r²SCAN gives alpha-NaAlO2 a hole mass (in the ab plane) of 4.2 m_e and a hole mass (along c) of 2.0 m_e. r2SCAN+rVV10 gives monoclinic Sr2GaGeP (P21/m) a hole mass (along b) of 0.081 m_e, a hole mass (at 7° from the normal to the ab plane) of 0.72 m_e and a hole mass (at 7° from a) of 1.4 m_e.